r²SCAN gives a random alloy of CaGa0.4Al3.6O7 (C2/c) a ⟨dNN(Al–O)⟩ of 1.76 Å and a ⟨dNN(Ga–O)⟩ of 1.84 Å.